Computed values

According to RPBE//r2SCAN+rVV10, the etch step (*Si)2(*SiCl)Si• + FNO(g) → (*Si)2(*SiCl)SiF + NO(g) (the dangling bond taking F from FNO) on (2×1)-reconstructed Si(100) surface with each dimer atom capped by a single Cl (lateral cell size: 1.18 nm²) (remark: r2SCAN+rVV10 missed its lab check on barriers; no saddle was found; semilocal DFT tends to lower or remove radicals' barriers) has an effective barrier (largest energy rise from an earlier to a later state along the pathway, including desorption) of 0.00 eV.